Ag2LuMg [P4/mmm, No. 123]
functional: PET-OMat-S (machine-learned potential)
remark: without LO-TO splitting
top zone-centre optical mode: 200 cm-1

B4N2AsSb [P-4m2, No. 115]
functional: DFT-PBEsol
remark: doubtful
reflectivity R(λ = 589 nm): 24.31 %
optical constant n at 589 nm: 2.861

beta-Ni4Mo, -1.5% uniaxial strain along [110]
functional: DFT (r2SCAN)
c: 3.551 Å
ρ_calc: 9.723 g/cc
avg. NN distance rNN: 2.497 Å
minimum distance from Mo to its nearest neighbors: 2.510 Å
largest Mo–ligand distance in the first coordination shell: 2.536 Å
average Poisson strain: 0.546 %
measured: unstrained Ni4Mo (β, tetragonal, I4/m): a = 5.683, c = 3.592 Å

ordered In0.4Ga0.6P [Imm2, No. 44], -0.8% biaxial strain in the (100) plane
functional: r2SCAN+D4
electron effective mass: 0.39 m_0